According to PBE, eta2-CuAl (1 0 0) [C2/m] (t_film = 11.0 Å) has a work function of 4.09 eV.